First-principles data

interstitial F in amorphous In-Zn oxide (In:Zn = 2:1), at a site where it rests at charge -1 as a fluoride ion, with F bonded to In at 2.08 Å, In at 2.10 Å, Fermi level at the conduction band minimum, against ½F2; HSE06 (relaxed in HSE06) (remark: a learned potential made the glass; not checked against measurements; one site in one model); formation energy at charge -1 -2.58 eV
clean (110) facet of Mo, reaction Mo(PhEt)2 → C16H19Mo* + H* (by C-H scission; Mo(PhEt)2 = bis(ethylbenzene)molybdenum), 1.12 nm² cell, gas at 10 Pa; transition-state theory on rev-vdW-DF2//r2SCAN+rVV10 (remark: this method missed its lab check on sticking probabilities; a lower path may exist; crowded by its periodic images; the adsorbed molecule has a nearly broken bond); Arrhenius activation energy of the surface reaction starting from the adsorbed state at 250 °C 0.41 eV; base-10 logarithm of the unimolecular rate constant from the adsorbed state in s⁻¹ at 250 °C 10.1
bond-switching model of amorphous SiO2 at normal density, one N2 molecule; rev-vdW-DF2 on r2SCAN+rVV10 geometries (remark: the same calculation in r2SCAN+rVV10 missed its lab check on average over such films; the glass is a bond-switching model; in some cells the top is approximate, as no saddle converged); median percolation barrier for permeation through 5 glass cells, each measured from the free gas 0.85 eV; median of ETS − E_min for diffusion over 5 cells (TS: highest point of the easiest path through the glass, min: lowest-energy site) 1.02 eV
amorphous Ga-Zn mixed oxide with a molar Ga-to-Zn ratio of 5:1, Ga atom (neighbours O at 1.86, 1.87 and 1.88 Å; H at 1.55 Å; nearest metal Ga at 2.81 Å; 1.55 Å from the defect) at an O vacancy holding one H (charge +1; as H on metal; the missing O was bonded to 3 Ga; nearest metals Ga at 2.0 Å, Ga at 2.4 Å, Ga at 2.5 Å, Ga at 3.1 Å and Zn at 3.5 Å); r²SCAN (remark: not checked against measurements; a learned potential made the glass; without the cell's charged background, about 0.2 eV higher per unit of positive charge; with the core hole its sign may differ); initial-state gallium 1s core-electron binding energy minus its mean value in the film without defects 0.01 eV; Ga 1s binding energy shift in the initial-state approximation, relative to the same atom without the defect -0.18 eV
amorphous In-Ga-Zn oxide (In:Ga:Zn = 1:2:1), O atom (bonded to 2 In and 2 Ga at 1.91 to 2.33 Å), defect-free, quenched sample 1; r2SCAN with semicore states (remark: such values missed their lab check; a learned potential made the glass); C_Q(¹⁷O) -1.58 MHz
asymmetric 44.4° grain boundary (1 -11 5)/(-1 -1 1) (Σ21) in fcc Ir; RPBE (remark: not checked against measurements); grain boundary energy 1.61 J/m^2
OH-terminated m-HfO2(001) (7.6 bridging OH nm⁻²), surface O atom (bonded to 2 Hf, and to Hf of the adsorbate; 0.1 Å below the adsorbate-free surface's top heavy atom; O-Hf 2.14 to 2.15 Å, O-adsorbate Hf 1.98 Å) beside the adsorbed product of the step O-H* + O-Hf(NEtMe)3* → (O)2Hf(NEtMe)2* + HNEtMe (earlier: Hf(NEtMe)4 binds at O-H and loses NEtMe as HNEtMe), coverage 0.95 per nm²; HSE06 ΔSCF on r2SCAN+rVV10 geometries (remark: its lab check passed, but had no case like this; the product may have lower forms); O 1s binding energy (referenced to the vacuum level of the adsorbate-free surface, calibrated to one measured line) 535.93 eV; O 1s binding energy shift relative to the substrate peak 0.62 eV
low-density a-InGaZnO4 model with ρ = 5.53 g·cm⁻³, Ga atom (bonded to 4 O; 2.79 Å from the defect) at interstitial H (charge -1; as H on metal; nearest metals Zn at 1.8 Å, In at 1.9 Å, Zn at 2.5 Å, Ga at 2.8 Å and In at 3.1 Å); HSE06 on r2SCAN geometries (remark: such values missed their lab check; a learned potential made the glass; usually not the lowest form at this charge); ⁷¹Ga quadrupole coupling C_Q (eQV_zz/h) -15.0 MHz
cubic indium oxide, substitutional aluminum impurity at the indium site (AlIn), on the In site with 6 O neighbours at a mean 2.18 Å, net spin 1 μB at charge +1 and 0 μB at charge 0, in a metastable form at charge +1; HISS + one-dimensional multiphonon theory with HSE06 coupling (remark: other routes probably dominate; such values missed their lab check badly, and real capture can be far faster); electron-capture cross section of the +1 charge state at 300 K, direct multiphonon process 6.3e-19 cm²
the gas-phase dissociative electron attachment e⁻ + Hf(NMe2)3(OiPr) → Hf(NMe2)3⁻ + OiPr; r2SCAN-D4//ωB97X-D3(BJ) (remark: not checked against measurements); thermodynamic threshold energy at 0 K 5.06 eV
single Mo impurity atom in H-free SiOC glass with 9% C, charge +1, mean over cells; PBEsol on r2SCAN geometries (remark: not checked against measurements; the glass is a bond-switching model; a lower path may be missing); migration barrier over 10 Å from the lowest-energy site 2.06 eV
Mg adatom on free-standing DV-graphene; RPBE on r2SCAN+rVV10 geometries (remark: not checked against measurements; leaving the opening costs more); Eb for penetration through the sheet, from the most stable site 0.32 eV
bare Ru(0001), reaction Hf(NMe2)4 → C8H23HfN4* + H* (by C-H scission; Hf(NMe2)4 = tetrakis(dimethylamido)hafnium), 1.01 nm² cell; r2SCAN+rVV10 (remark: this method missed its lab check on barriers; crowded by its periodic images); activation energy Ea referenced to the adsorbed state 0.43 eV; transition-state energy relative to the separated reactants -3.57 eV
wet-etch step in which aqueous F⁻ breaks the Ge-Si bond of the SiGe cluster model GeH(GeH3)2-SiH3, 3 further explicit waters, etchant at 1 mol/L, an alternative to the lowest path found, direct path with no adduct; r2SCAN-D4/SMD//B3LYP-D4 (remark: this method missed its lab check; rough, as a constrained structure stands in for a saddle; ωB97M-V's barriers for Ge and SiGe are far above those from measured etch rates); Gibbs free energy barrier at 25 °C (largest rise from the reactants or any preceding minimum) 176.2 kJ/mol
the gas-phase ion-pair formation e⁻ + GeCl2I → GeCl2⁺ + I⁻ + e⁻; B2GP-PLYP-D3(BJ)//ωB97X-D3(BJ) (remark: not checked against measurements); thermodynamic threshold energy at 0 K 8.00 eV
ligand-exchange equilibrium [Co(H2O)6]²⁺ + C2H8N2 ⇌ [Co(C2H8N2)(H2O)4]²⁺ + 2 H2O in water, ligand, in any protonation state: ethylenediamine; PBE0-D3(BJ)/SMD//B3LYP-D4 with no outer waters (remark: the same calculation in ωB97M-V/SMD missed its lab check; the method's mean absolute error on like measurements is 8.8 log units); log10 of the complex formation constant at 25 °C 13.0
MgO (magnesium oxide), hydrogen at an interstitial site complexed with an oxygen vacancy (H_i–V_O), charge +1, Oh symmetry, atom: the defect's H, with 6 Mg as neighbours; r²SCAN (remark: the H fills the vacancy); on-site force constant along the stiffest axis (all other atoms fixed) 3.64 eV/Å²; self-force constant along the middle principal axis with the rest of the lattice frozen 3.62 eV/Å²; on-site force constant along the softest direction (all other atoms fixed) 3.57 eV/Å²; EZP(H) − EZP(D) in the harmonic approximation 53 meV
initially bare (110)-oriented rutile TiO2 after replacement of 2.6 × 10¹⁴ O atoms/cm² with 2 F per atom removed, removal of one surface atom as TiF4(g), 1.15 nm² cell; RPBE//r2SCAN+rVV10 (remark: not checked against measurements; an upper bound; sensitive to the slab's thickness); E_removal (easiest site found, any ligands from the surface) 1.96 eV
beta′-AgZn; RPBE (remark: not checked against measurements); ρ₀ × λ, isotropic constant electron mean free path 8.48 ×10⁻¹⁶ Ω m²
Si(100)-(2×1) with two H per dimer, one on each dimer atom, reaction B2H6 → B2H5* + H* (opening one of the surface's Si-Si bonds), 1.18 nm² cell; ωB97M-V//r2SCAN+rVV10 (remark: not checked against measurements); energy of the adsorbed products relative to the separated reactants 0.56 eV
gas-phase ligand exchange MoCp2Cl2 + AlH3 → MoHCp2Cl + AlH2Cl; transition-state theory with Eckart tunneling on ωB97M-V//ωB97X-D3(BJ) (remark: not checked against measurements; overstated, as the saddle lies below the reactants); common logarithm of the limiting high-pressure reaction probability per collision at 100 °C -5.8; common logarithm of the limiting high-pressure reaction probability per collision at 200 °C -5.7; common logarithm of the limiting high-pressure reaction probability per collision at 300 °C -5.6; common logarithm of the limiting high-pressure reaction probability per collision at 400 °C -5.5
NH adsorbed on Si-terminated Mo5Si3(110); rev-vdW-DF2; nearest surface Si distance from adsorbate N 1.81 Å; nearest surface Mo distance from adsorbate N 2.13 Å; intramolecular N–H bond length of the adsorbed species 1.02 Å
LaRh [Cmcm, no. 63], r2SCAN structure, axes a < c < b; r2SCAN + Boltzmann transport with a constant mean free path (remark: this method missed its lab check; the bands' parts of the mean Hall coefficient nearly cancel, so unequal scattering could change even its sign); low-field Hall coefficient R0 for H ∥ a at T = 295 K -6.42 ×10⁻¹⁰ m³/C; ordinary Hall effect (OHE) coefficient in a weak b-axis magnetic field at 295 K (negative for electrons) 15.1 ×10⁻¹⁰ m³/C; initial slope dρ_H/dB of the ordinary Hall resistivity at 295 K for B ∥ c (negative if electron-like) -23.6 ×10⁻¹⁰ m³/C; orientationally averaged weak-field ordinary Hall coefficient at 295 K -4.98 ×10⁻¹⁰ m³/C
a-InGaZnO (In:Ga:Zn = 2:3:1) with one O atom replaced by F, at an O site originally bonded to Ga at 1.91 Å, Zn at 1.95 Å, Zn at 1.98 Å, In at 2.20 Å, Fermi level at the conduction band minimum, against ½F2 and ½O2; DD-PBE0 (remark: a learned potential made the glass; not checked against measurements; one site in one model; the ion has left its site, so it's more like an interstitial near a neutral vacancy); formation energy at charge -1 0.17 eV
individual Ge atom on the (0001) surface of Co; r2SCAN+rVV10 (remark: not checked against measurements); adatom adsorption energy, E_ads = E(slab+atom) − E(slab) − E(atom) -4.554 eV
NiSi2 [Fm-3m], free-standing 3.05 nm thick (110) film, 16 atomic layers; RPBE on rescaled r2SCAN geometries (remark: not checked against measurements); excess energy with respect to bulk at 0 K 0.052 eV per atom; excess energy per unit nominal surface area at 0 K 0.94 J/m^2
amorphous Ta2O5 with 4.7 OH per nm², reaction [C2H5O]* + MoCl5 → Cl* + [C2H5O]MoCl4 at a full inhibitor layer of ethanol (bound by EtOH + OH* → C2H5O* + H2O; 4.7 per nm²), 1.27 nm² cell; HSE06-D3(BJ)//r2SCAN+rVV10 (remark: not checked against measurements; one patch of a glass that a learned potential made; the slab has a lower form); reaction energy including product desorption, relative to the separated reactants -0.14 eV
intermediate in the aqueous oxidation of the Si-Ge bond of Si(SiH3)2(OH)-GeH3 (a cluster model of SiGe) by HO2⁻, 3 further explicit waters, etchant at 1 mol/L, multistep oxidation; at this point: adduct; ωB97M-V/SMD//B3LYP-D4; WBI(Si–Ge_leaving) 0.62; partial charge on the central Si from IAO population analysis 0.84 e; IAO partial charge of the leaving germanium atom -0.07 e
gas-phase dissociative electron attachment e⁻ + HfMeF2 → HfF2 + CH3⁻; ωB97M-V//ωB97X-D3(BJ) (remark: not checked against measurements; the spin-orbit correction may lower a closed shell slightly too much); thermodynamic threshold energy at 0 K 2.89 eV
atomic N adsorbed on Sc/Si-terminated ScSi(010) (axes c < a < b); rev-vdW-DF2 (remark: this method missed its lab check); reaction energy of formation from gaseous NH3 and gaseous H2 0.00 eV
the reaction cyclo[CH2CH2CH2CH2CH]* → cyclo[CH2CH2CH2CHCH]* + H* on W(110); rev-vdW-DF2; length of the breaking C-H bond in the transition state 1.52 Å; abs(ν_imag) at the TS, rigid slab 957 cm-1; net QTAIM charge on the adsorbate in the transition state -0.63 e; zero-point vibrational energy correction to the forward reaction barrier -0.13 eV
amorphous InGaZnO_x (In/Ga/Zn molar ratio 3/2/1), In atom (neighbours O at 2.02, 2.07, 2.17, 2.22, 2.35 and 2.49 Å; nearest metal In at 3.09 Å; 2.64 Å from the defect) at interstitial H (charge +1; as a hydroxyl; nearest metals Ga at 2.4 Å, In at 2.6 Å, In at 2.9 Å, In at 2.9 Å and In at 3.1 Å); LAK ΔSCF on r2SCAN geometries (remark: not checked against measurements; a learned potential made the glass; includes a lasting rearrangement of the glass; without the cell's charged background, about 0.2 eV higher per unit of positive charge); In 3d binding energy relative to the average for indium in the defect-free film 0.32 eV